Calculated properties

| Crystal | System | Functional | Remark | Result |
|---|---|---|---|---|
| a-HfO₂ | reaction Hf-O + H2S → Hf-SH + H-O of one molecule with one Hf-O bond, single reaction site chosen for low E_TS and low E_product, 2.08 Å bond, first shell of attacked Hf: 6 O, of leaving O: 3 Hf, θ at O = 106° and 147° relative to the bond | rev-vdW-DF2 on r2SCAN+rVV10 geometries | the same calculation in r2SCAN+rVV10 missed its lab check on reaction energies; a learned potential made the glass; other bonds change too; the search is unsure in glasses with a metal; the attacked bond doesn't fully break | reaction energy relative to the gas-phase molecule and the pristine glass (negative = exothermic) 0.22 eV |
| Ta(110) with 4.9 Cl per nm² on its terrace | etch step *TaO + *Cl → TaOCl(g) (the Ta is an adatom, and takes Cl from the terrace), 1.23 nm² cell | rev-vdW-DF2//r2SCAN+rVV10 | not checked against measurements; its electronic state is in doubt; other bonds change too | energy change of the surface reaction up to the adsorbed products, without desorption -0.07 eV |